DFT results

- Lu2 O6 W1 (P2/c), F at the O position (F_{O}), 4g site at (0.01, 0.14, 0.89): r2SCAN with HSE06 band edges (remark: further charges may be stable) (0/+1) level relative to the valence band maximum 3.56 eV, (0/+1) level's depth below the conduction band minimum 1.16 eV